* Fe3SiV2 (P63/mmc, no. 194): DFT (r2SCAN) occupation n_3d per V atom 3.9, occupied V 3d band center relative to the Fermi level -1.91 eV, occupation n_3d per Fe atom 6.8, occupied Fe 3d band center relative to the Fermi level -2.79 eV, occupation n_3p per Si atom 3.3, occupied Si 3p band center relative to the Fermi level -4.38 eV
* Ca2GaPd2 (C2/c, no. 15): DFT (r2SCAN) occupation n_4d per Pd atom 9.5, occupied Pd 4d band center relative to the Fermi level -3.18 eV, occupation n_4s per Ga atom 1.5, occupied Ga 4s band center relative to the Fermi level -6.22 eV, occupation n_4p per Ga atom 2.7, occupied Ga 4p band center relative to the Fermi level -2.33 eV
* AmCr2O14P4 (P-1, no. 2): r²SCAN+U occupation n_3p per P atom 1.0, centroid of the occupied P 3p PDOS (E_VBM = 0) -9.05 eV, occupation n_2p per O atom 4.8, centroid of the occupied O 2p PDOS (E_VBM = 0) -6.81 eV
* RaAl2As2O7 (R32): DFT (r2SCAN) occupation n_3p per Al atom 0.7, centroid of the occupied Al 3p PDOS (E_VBM = 0) -3.48 eV, occupation n_4s per As atom 1.3, centroid of the occupied As 4s PDOS (E_VBM = 0) -6.46 eV, occupation n_4p per As atom 1.7, centroid of the occupied As 4p PDOS (E_VBM = 0) -3.45 eV